Within harmonic transition-state theory on rev-vdW-DF2, the reaction OH* → H* + O* on Si-terminated NbSi2(10-12) (remark: this method missed its lab check on barriers; the surface itself rearranges) is found to have a log10 k_b (s⁻¹ per site, unit coverages) at 300 °C of 0.3.
Within r2SCAN ΔSCF on r2SCAN+rVV10 geometries, an O atom (in C5O5W; bonded to C, and to Mo of the surface) of reacted W(CO)6 (split into C5O5W (on Mo and O) and CO (on Mo)) on Mo(110) with one threefold-site O atom per two top-layer Mo atoms (2×1 periodicity) (coverage = 0.89/nm2) (remark: its lab check passed, but had no case like this; other products may be lower) is found to have an O 1s BE (vs. E_F, one-point calibration to experiment) of 532.33 eV.
A Ga atom (neighbours O at 1.81, 1.83, 1.89 and 1.93 Å; H at 2.04 Å; nearest metal Zn at 3.13 Å; 2.04 Å from the defect) at interstitial H (charge 0; as H on metal; nearest metals Zn at 1.8 Å, Ga at 2.0 Å, Zn at 2.7 Å, In at 3.1 Å and Ga at 3.1 Å) in amorphous InGaZnO4 cooled from the melt at 270 K/ps was studied in HSE06 on r2SCAN geometries (remark: a learned potential made the glass; the structure isn't a minimum in HSE06; this method's Ga and In couplings were 30 to 70% too small in two measured radicals; the isotropic part lacks core polarization; this form is never the stable one in HSE06), where its ⁶⁹Ga isotropic hyperfine coupling constant equals -156 MHz, its smallest-magnitude ⁶⁹Ga A-tensor principal value equals -145 MHz, its principal ⁶⁹Ga HFCC (middle in magnitude) equals -158 MHz and its largest-magnitude principal value of the ⁶⁹Ga hyperfine tensor equals -164 MHz.
Within r2SCAN+rVV10, the reaction Si-C + HF → Si-F + H-C of one molecule with one Si-C bond in amorphous SiBCN with 8% H (modelled as Si28B24N54C8H10) (at one 1.82 Å bond picked for a low transition state, with the attacked Si bonded to 3 N and 1 C, and the leaving C to 1 B and 2 Si at angles of 106° and 133° to the bond, at the transition state) (remark: the glass is a bond-switching model; other bonds change too; the attacked bond doesn't fully break) is found to have a net atomic charge on the attacked Si (Bader) of 3.05 e, an atoms-in-molecules (AIM) net charge of the leaving carbon of -2.39 e, a Bader effective charge of the F atom originating from the molecule of -0.80 e and an AIM charge on the hydrogen atom being transferred of 0.39 e.
The initial uptake of MoOCl4 after the inhibitor pyridine (100 Pa; a layer with a one-molecule gap in each cell wherever it stays) on bare TiN(100) vs. amorphous Al2O3 (7.2 OH nm⁻²) (precursor pressure of 10 Pa) was studied in transition-state theory on r2SCAN+rVV10 (no better than guessing on published processes) (remark: this method missed its lab check on sticking probabilities; first steps on ideal surfaces, not a film's selectivity; one patch of a glass that a learned potential made; the slab has a lower form; this approach missed its lab check on selectivity; uptake on TiN(100) may be too high), where its log₁₀ of the uptake-rate ratio of TiN(100) to Al2O3 at 250 °C equals 0.0 and its log₁₀ of the uptake-rate ratio of TiN(100) to Al2O3 at 400 °C equals 0.0.
An ordered monolayer of the carboxylic acid C7H6O2 (R-COOH → RCOO* + H*, R = phenyl, H* on a surface anion) on unmodified HfO2(-111) in the monoclinic phase (coverage 2.29 molecules nm⁻², 1 per surface cell) was studied in optB88-vdW on rev-vdW-DF2 geometries (remark: this kind of calculation missed its lab check; such changes were mostly too negative), where its ΔWF upon coating (vacuum-level offset, band bending not included) equals -1.88 eV.
Within LAK on r2SCAN geometries, a Ga atom (neighbours O at 1.85, 1.89 and 1.90 Å; H at 1.66 Å; nearest metal Ga at 2.75 Å; 1.66 Å from the defect) at an O vacancy holding one H (charge 0; as H on metal; the missing O was bonded to 3 Ga; nearest metals Ga at 1.8 Å, Ga at 1.9 Å, Ga at 2.2 Å, Ga at 3.3 Å and In at 3.9 Å) in amorphous In-Ga oxide (In:Ga = 1:5) (remark: not checked against measurements; a learned potential made the glass; the structure isn't a minimum in HSE06; the isotropic part lacks core polarization; this form is never the stable one in HSE06) is found to have a ⁶⁹Ga isotropic hyperfine coupling constant of 197 MHz, a smallest-magnitude ⁶⁹Ga A-tensor principal value of 180 MHz, a principal ⁶⁹Ga HFCC (middle in magnitude) of 181 MHz and a largest-magnitude principal value of the ⁶⁹Ga hyperfine tensor of 231 MHz.
polar Pca21 ZrO2 containing 6.25 La atoms per 100 cation sites and 1.56 compensating vacancies per 100 O sites (dopants successively filling adjacent cation sheets normal to [001]) (no external stress, supercell composition Zr30La2O63) was studied in r2SCAN+rVV10, where its ECN of La equals 6.4, its mean bond length around La equals 2.389 Å, its ECN of Zr equals 6.6, its mean bond length around Zr equals 2.145 Å, its ECN of O equals 3.3 and its mean bond length around O equals 2.150 Å.
A surface Si atom (bonded to H, Si and Ge, and to F of the adsorbate; level with the adsorbate-free surface's top heavy atom) beside reacted NF3 (split into F2N (on Ge) and F (on Si)) on Si0.5Ge0.5(100)-(2×1), with one H on each dimer atom (coverage 0.82 per nm²) was studied in r2SCAN on r2SCAN+rVV10 geometries (remark: one random arrangement of the alloy; other products may be lower), where its Bader charge on Si in the ground state equals 1.51 e and its Si Bader charge (core-hole state, incl. hole charge) equals 0.71 e.
An interstitial gold atom (Au_i) in 4H-SiC (μ_tot(q = +2) = 1 μB, μ_tot(q = +1) = 0 μB, q = +1 in a metastable atomic configuration) was studied in DD-r2SCAN (remark: such values missed their lab check), where its reorganization energy in charge state +2, from the optimized geometry of charge state +1 equals 0.32 eV, its Huang–Rhys S of the final charge state +2 after a vertical transition at the geometry of charge state +1 equals 8.0, its effective phonon energy at charge +2, +2/+1 configuration coordinate equals 32 meV, its reorganization energy in charge state +1, from the optimized geometry of charge state +2 equals 0.33 eV, its Huang–Rhys S of the final charge state +1 after a vertical transition at the geometry of charge state +2 equals 8.1 and its effective phonon energy at charge +1, +2/+1 configuration coordinate equals 32 meV.
NH2/Pt(111), clean surface (molecular adsorption, coverage 0.94 nm⁻²) was studied in vdW-DF2, where its shortest N(adsorbate)-Pt(surface) bond length equals 2.13 Å.
Within LAK ΔSCF on r2SCAN geometries, an In atom (neighbours O at 2.06, 2.06, 2.12, 2.19 and 2.22 Å; nearest metal Zn at 3.00 Å; 2.7 Å from the defect) at interstitial H (charge +1; as a hydroxyl; nearest metals In at 2.6 Å, In at 2.7 Å, Zn at 2.9 Å, In at 3.2 Å and In at 3.3 Å) in non-crystalline In–Ga–Zn oxide with [In]:[Ga]:[Zn] = 4:2:3 (remark: not checked against measurements; a learned potential made the glass; without the cell's charged background, about 0.2 eV higher per unit of positive charge) is found to have an In 3d XPS binding energy shift vs. the mean over In atoms in the defect-free film of 0.39 eV.